DFT results

Within DFT-r2SCAN, F<sub>i</sub> migration in cubic niobium carbide (NbC) in Fm-3m, no. 225 (at rest F takes a site of C and pushes that atom out, at the highest saddle for diffusion in three dimensions, F next to 1 C and 3 Nb, host C displaced off the lattice sites) is found to have a d<sub>min</sub>(F-C) of 1.76 Å, a d<sub>min</sub>(F-Nb) of 2.14 Å and a F–vacancy distance (vacancy on the nearest ideal C site) of 0.92 Å.